r²SCAN+rVV10 on rev-vdW-DF2 geometries run on clean Al(111), ordered monolayer of the alkyne C6H10 (R-C≡CH → RCC* + ½ H2, R = butyl), coverage 3.63 molecules nm⁻², 1 per surface cell (remark: not checked against measurements; a thicker slab binds a little more weakly) finished: reaction energy per molecule relative to the uncoated surface and gas-phase molecules (negative = favorable) = -0.82 eV
r²SCAN+rVV10 run on α-cristobalite SiO2(101) with 2.4 OSiMe3 and 2.4 OH per nm², band of the rock of CH3 bonded to Si (mixed with the antisymmetric Si-C stretch of CH3 bonded to Si; motion of the slab's own bonds; the 2nd highest in wavenumber of 3 such; 6 modes per cell) at the reacting site after the step O-H* + SiMe3(NMe2) → O-SiMe3* + HNMe2, 1.6 nm² cell (remark: such values missed their lab check in r2SCAN+rVV10; one of several forms of this termination; the product may have lower forms; less sure, as it couples to atoms that were held) finished: lowest harmonic normal-mode frequency within the band = 754 cm-1, highest harmonic normal-mode frequency within the band = 799 cm-1, band position in the harmonic approximation with the electric vector perpendicular to the surface = 784 cm-1, harmonic IR band position for light polarized parallel to the surface = 778 cm-1
r²SCAN+rVV10 run on 8-formula-unit perovskite BaZrO3 cell containing 2 Nd in place of Ba and 1 vacant Ba site, most stable configuration found, fully relaxed cell, orthorhombic Pmm2 (remark: not checked against measurements) finished: maximum displacement of oxygen atoms from their ideal sites = 0.55 Å
r²SCAN run on a-InGaZnO (In:Ga:Zn = 3:2:1), In atom (bonded to 5 O; 3.91 Å from the defect) at an O vacancy holding two H (charge 0; as two H on metals; the missing O was bonded to 1 In, 1 Ga and 1 Zn; nearest metals Ga at 1.8 Å, Zn at 1.9 Å, In at 2.2 Å, Ga at 3.2 Å and Ga at 3.5 Å) (remark: such values missed their lab check, which had only other elements; a learned potential made the glass) finished: ¹¹⁵In quadrupolar coupling constant C_Q = -154 MHz, quadrupolar asymmetry = 0.19
r²SCAN+rVV10 run on amorphous H12Si108 (a-Si:H, 10 at.% H), reaction Si-H + HBr → Si-Br + H2 of one molecule with one Si-H bond, for a typical Si–H bond of 1.5 Å, d(Si–H) = 1.50 Å and d(Si–Si) = 2.38, 2.39, 2.41 Å at the attacked Si, departing H coordinated to 1 Si (remark: this method missed its lab check on reaction energies; a learned potential made the glass; some cells of the glass have a lower form) finished: reaction energy ΔE (from the isolated molecule and bare glass, byproduct released as gas, negative if favorable) = -0.03 eV
rev-vdW-DF2 run on reaction Ru(hfac)2(CO)2* → Ru(hfac)(CO)2* + hfac* on Ru(0001) precovered with 5.0 O per nm², 1.59 nm² cell, hfac: hexafluoroacetylacetonate (remark: this method missed its lab check on clean surfaces' barriers; the barrier may be too high, as the path starts above the reactants' lowest state; DFT didn't follow the whole path) finished: energy barrier for the surface reaction from the adsorbed initial state = 1.07 eV
GGA-PBEsol run on Zn at the Mo(110)/TaN(0001) coincidence interface with Ta-terminated WC-type TaN, Γ = 1/1.05 atoms/nm², 15:14 interface supercell, twisted by 0.4°, TaN lattice strained 1.4% and -0.7% (remark: the same calculation in r2SCAN missed its lab check; an idealized interface, with no sites tried inside the TaN) finished: Rice-Wang change in cleavage work per impurity atom (negative when embrittling), impurity left on the Mo side of the cleaved interface = -0.76 eV
DD-r²SCAN run on ZnGaInO4 (P2/m), pair made of Sn substituting for Ga and a Zn-site vacancy, cation-ordered cell, M = 1 μB at charge 0, M = 0 μB at charge -1 (remark: one charge is never the lowest (negative U); such values missed their lab check) finished: relaxation energy in charge state 0, from the equilibrium geometry of charge state -1 = 1.06 eV, Huang-Rhys parameter for charge state 0, from the relaxed geometry of charge state -1 = 31, effective mode energy in charge state 0, one-dimensional 0/-1 configuration coordinate = 30 meV, relaxation energy in charge state -1, from the equilibrium geometry of charge state 0 = 1.23 eV, Huang-Rhys parameter for charge state -1, from the relaxed geometry of charge state 0 = 32, effective mode energy in charge state -1, one-dimensional 0/-1 configuration coordinate = 34 meV
ωB97M-V//r²SCAN+rVV10 run on AlF3 (bulk) (R-3c), etch reaction AlF3(s) + DME(g) → AlF3(DME)(g) (DME = 1,2-dimethoxyethane) (remark: only r2SCAN+rVV10 has a lab check's verdict) finished: overall ΔE per removed atom = 1.54 eV
HSE06 on r²SCAN geometries run on a-InZnO (In:Zn = 1:1), Zn atom (bonded to 4 O; 3.49 Å from the defect) at interstitial H (charge -1; as H on metal; nearest metals In at 1.8 Å, In at 2.7 Å, Zn at 2.9 Å, In at 2.9 Å and Zn at 3.5 Å) (remark: such values missed their lab check; a learned potential made the glass; the structure isn't a minimum in HSE06; usually not the lowest form at this charge) finished: ⁶⁷Zn NQCC (C_Q) = 25.6 MHz
rev-vdW-DF2 run on elementary step CH3NH* → CH3* + NH* on the Al-terminated D0₂₃-ZrAl3(110) slab (remark: not checked against measurements) finished: reaction energy for separately adsorbed reactants and products = -0.19 eV
DD-r²SCAN run on tetragonal rutile SnO2, N substituting for O, net magnetization 2 μB (q = +3), 1 μB (q = +2) (remark: it has rearranged away from the named sites; one charge is never the lowest (negative U); from an extrapolated curve; such barriers missed their lab check, and real ones can be far lower) finished: classical barrier for electron capture at charge state +3 (configuration-coordinate diagram) = 0.14 eV